Calculated properties

Formula & Symmetry & System & Theory & Result \\
\hline
dilithium oxide & - & (311) surface slab, approx. thickness 14 Å, Cu instead of the outermost Li & HSEsol & electron affinity 1.0 eV \\
Mg2C & Fm-3m & - & DFT-LDA & formation energy 0.6 eV per atom \\